Calculated properties

r²SCAN run on cubic ordered Ga0.25Al0.75P (space group P-43m), Mo dopant on a Ga site (Mo_Ga), alloy with an ordered atomic arrangement (remark: the spin is unsure) finished: unpaired electrons (charge +1) = 2, unpaired electrons (charge -1) = 0.0, local moment on the Mo atom (charge +1, in its PAW sphere) = 1.63 μB
G0W0@ωB97X-D3(BJ)//ωB97X-D3(BJ) run on gaseous SnF4(CO), name: carbonyltetrafluorotin (remark: not checked against measurements) finished: binding energy of occupied level 2 (counted from the highest, with levels of like energy grouped) = 15.2 eV, binding energy of occupied level 3 (counted from the highest, with levels of like energy grouped) = 15.6 eV, binding energy of occupied level 4 (counted from the highest, with levels of like energy grouped) = 15.6 eV, binding energy of occupied level 5 (counted from the highest, with levels of like energy grouped) = 16.9 eV, binding energy of occupied level 6 (counted from the highest, with levels of like energy grouped) = 17.4 eV, binding energy of occupied level 7 (counted from the highest, with levels of like energy grouped) = 18.3 eV
r²SCAN+rVV10 run on antipolar o-Hf0.5Zr0.5O2 (Pbca) with 12.5% La cation substitution compensated by 3.12% vacancies on the O sublattice, in-plane cell vectors of the polar phase's (001) plane scaled by 0% biaxial strain, own orientation of lowest energy, one special quasi-random Hf14Zr14La4O62 cell finished: volume per cation site = 34.80 Å³, mean in-plane stress (positive if tensile) = 1.1 GPa
LAK on r²SCAN geometries run on amorphous InGaO_x (In/Ga = 1/2), H on metal at an O vacancy holding one H (charge -1; with two electrons trapped on metals) (remark: such values missed their lab check, which had only other elements; a learned potential made the glass; some sites may ionize in a larger cell; some sites aren't minima in HSE06; some sites include a lasting rearrangement of the glass; most sites are probably less stable than at charge +1) finished: size of the quadrupole coupling C_Q of ²H (mean over 25 sites) = 0.077 MHz, size of the quadrupole coupling C_Q of ²H (lowest of 25 sites) = 0.042 MHz, size of the quadrupole coupling C_Q of ²H (highest of 25 sites) = 0.097 MHz, scatter (1σ) of the size of the quadrupole coupling C_Q of ²H (over 25 sites) = 0.016 MHz, size of the quadrupole coupling C_Q of ²H (mean over the 9 sites where it's bonded to 1 Ga) = 0.084 MHz, size of the quadrupole coupling C_Q of ²H (mean over the 6 sites where it's bonded to 2 Ga) = 0.082 MHz
r²SCAN+rVV10 run on H-containing amorphous SiBCN (8 at.% H, simulated as Si28B24N54C8H10), reaction B-C + HBr → B-Br + H-C of one molecule with one B-C bond, for one 1.63 Å bond between the attacked B (bound to 2 N, 1 C) and the leaving C (bound to 3 B, 1 Si, at 99°, 117° and 120° to the bond), selected for a low-energy transition state (remark: this method missed its lab check on reaction energies; the glass is a bond-switching model; this glass's gap and easiest reactions may be those of defects; the molecule splits at another bond first) finished: free energy of reaction (each gas at 1 bar, 25 °C) = 1.63 eV, free energy of reaction (each gas at 1 bar, 400 °C) = 2.27 eV, free energy of reaction (each gas at 1 bar, 900 °C) = 3.10 eV
PBEsol run on adsorbate-free β-Ga2O3(010) surface, band of the Ga-O stretch of O bonded to Ga and Mo (one mode per cell) at the reacting site after the step MoO2Cl2 → MoO2Cl* + Cl*, computational cell 1.4 nm² in area (remark: not checked against measurements; other bonds also changed, which the equation doesn't show; the product may have lower forms; rough, from few k-points) finished: infrared intensity (per cell, summed over both in-plane directions) = 140 km/mol
HSE06 ΔSCF on r²SCAN geometries run on amorphous In-Ga oxide (In:Ga = 1:5), metal atom (of those within 4 Å) whose 1s level changes most at interstitial H (charge +1) (remark: not checked against measurements; a learned potential made the glass; without the cell's charged background, about 0.2 eV higher per unit of positive charge; some sites include a lasting rearrangement of the glass) finished: core-level In 3d binding-energy shift (relative to its element's mean in the defect-free film, lowest of 8 sites where that is In) = -0.38 eV, core-level In 3d binding-energy shift (relative to its element's mean in the defect-free film, highest of 8 sites where that is In) = 0.37 eV, core-level In 3d binding-energy shift (relative to its element's mean in the defect-free film, mean over the 3 sites where it's bonded to 5 O) = 0.03 eV, core-level In 3d binding-energy shift (relative to its element's mean in the defect-free film, mean over the 5 sites where it's bonded to 6 O) = -0.10 eV
r²SCAN on HSE06 geometries run on bixbyite In2O3 (space group Ia-3), N on O's site next to a vacancy of In, charge 0, spin 1, on the In site with 6 O at a mean 2.19 Å, about C1 symmetry, nucleus: N with 1 O at 1.24 Å and 2 In at 2.50 to 2.54 Å, part of the defect and with the most spin (remark: in a test radical the isotropic part was over 25% off the all-electron value) finished: isotropic ¹⁴N hyperfine coupling a = 37.8 MHz, axial ¹⁴N hyperfine coupling b (A∥ = a + 2b) = -16.6 MHz
r²SCAN with HSE06 band edges run on alpha-quartz GeO2, Pd dopant on a Ge site (Pd_Ge), growth conditions chosen to minimise the dopant's formation energy, chemical potentials of -0.08 eV (Pd) and -3.08 eV (Ge) referenced to the elements (remark: not checked against measurements) finished: formation energy with Fermi level at valence band top (charge +2) = 1.42 eV, formation energy with Fermi level at valence band top (charge +1) = 2.54 eV, formation energy with Fermi level at valence band top (charge 0) = 4.19 eV, formation energy with Fermi level at valence band top (charge -1) = 7.37 eV, formation energy with Fermi level at valence band top (charge -2) = 12.19 eV, formation energy with Fermi level in mid gap = 4.19 eV
HSE06 run on La,W-codoped polar orthorhombic HfO2 (Pca2₁) with 6.25% La and 3.12% W on the cation sites, zero external stress, random alloy modelled by one Hf29La2WO64 SQS (remark: not checked against measurements) finished: Hill bulk modulus = 185 GPa, Hill shear modulus = 102 GPa
RPBE on r²SCAN+rVV10 geometries run on short-circuited W(110)/Hf0.5Zr0.5O2(001)/W(110) capacitor with a polar Pca2_1 film, 8 cation planes thick, ordered alloy, bcc W strained to fit the film, abrupt single-domain model, polarization counted from cubic fluorite, with Nb in place of all the outermost cations and 1/2 O added for each outermost cation at its top interface, at the bottom electrode (remark: the same calculation in r2SCAN+rVV10 missed its lab check; includes any change in the interface's bonding) finished: change in the electron barrier on polarization switching (pointing away from the electrode minus toward it) = -0.48 eV
r²SCAN run on hexagonal Ti3SiC2 (space group P6_3/mmc), V_Ti–H complex, most stable inequivalent Ti site, 3 Ti neighbours around H, a single Si moved off its own site onto an Ti site, including the vacancy formation energy, gaseous H2 as H source, Ti removed to elemental Ti (remark: not checked against measurements) finished: solution energy (without zero-point energy) = 3.98 eV, solution energy (with zero-point energy) = 4.05 eV